Computed values

Q: What does rev-vdW-DF2 give for the cleavage of CF3C(O)CHC(CF)O* into CF2C(O)CHC(CF)O* and F* on Al/Cu-terminated η2-CuAl(001) (setting with b shortest and a longest)?
A: The C-F bond length in the transition state (breaking bond) is 1.58 Å, the imaginary frequency of the transition state (magnitude, rigid slab) is 152 cm^-1, the q_Bader(ads) at the TS is -2.54 e and the zero-point vibrational energy correction to the forward reaction barrier is -0.03 eV.